{"formula": "regular Ge-Ge bond plus added hydrogen in the near-interface region of GeO2-covered Ge(001) (model 2)", "case": "0.0 Å into the Ge from interface 1", "xc": "r²SCAN", "remark": "one site in one model; one charge is only metastable; the passivant doesn't stay bonded at the defect; the same calculation in HSE06 missed its lab check", "(+1/0) charge transition level above the Ge VBM [eV]": 1.41, "(+1/-1) charge transition level above the Ge VBM [eV]": 0.68}
{"formula": "near-interface Ge dangling bond (Ge_3 back-bonds) with added OH, HfO2 on Ge(001)", "case": "0.6 Å into the Ge from interface 2, the lower (001) face of Ge against HfO2", "xc": "TASK", "remark": "one site in one model; a metastable level in HSE06; a lower structure may be missing; the passivant also bonds to other atoms; the passivant doesn't stay bonded at the defect; the defect moves or rebonds away from this site; the same calculation in HSE06 missed its lab check", "(-1/-2) charge transition level above the Ge VBM [eV]": 0.03}